DFT results

- Ag$_{2}$Bi$_{2}$Sr (#129): r2SCAN ΔH$_{f}$ -0.38 eV/atom
- Fe$_{5}$Pd$_{7}$ (#12): r2SCAN ΔH$_{f}$ -0.11 eV/atom
- O$_{4}$TaZr (#14): r2SCAN ΔH$_{f}$ -3.21 eV/atom
- B$_{2}$C$_{2}$Y (#127): optB86b-vdW ΔH$_{f}$ -0.52 eV/atom
- GaNaZn (#44): r2SCAN ΔH$_{f}$ -0.12 eV/atom
- O$_{6}$Sr$_{3}$Te (#14): r2SCAN ΔH$_{f}$ -2.55 eV/atom
- GaMg$_{3}$Ni$_{2}$ (#227): r2SCAN ΔH$_{f}$ -0.30 eV/atom
- BBe$_{2}$F$_{2}$O$_{3}$Rb (#155): r2SCAN+rVV10 ΔH$_{f}$ -3.07 eV/atom